Calculations on CdAg2Pr in Fm-3m with DFT (r2SCAN) (remark: 4f moments left out) yield a magnetization M of 0.00 μB/atom. With DFT (r2SCAN), we obtain for PbCa3N in Pnma a magnetization M of 0.00 μB/atom. Calculations on ZnIO6N in P3 with r2SCAN+rVV10 yield a magnetization M of 0.00 μB/atom. Calculations on BaTlO3 in Imma with DFT (r2SCAN) yield a magnetization M of 0.00 μB/atom.